{"compound": "a-GaZnO (Ga:Zn = 1:1)", "system": "O atom (bonded to 1 Ga and 3 Zn; 3.01 Å from the defect) at interstitial H (charge -1; as a hydroxyl; nearest metals Zn at 2.2 Å, Ga at 2.5 Å, Zn at 2.5 Å, Zn at 2.7 Å and Ga at 3.0 Å)", "method": "r²SCAN", "remark": "not checked against measurements; a learned potential made the glass; metals trap two of the electrons; without the cell's charged background, about 0.2 eV higher per unit of positive charge; with the core hole its sign may differ", "initial-state O 1s core-level binding energy shift relative to the O average in the defect-free film [eV]": 0.03, "initial-state ΔBE(O 1s) vs. the same atom without the defect [eV]": -0.57}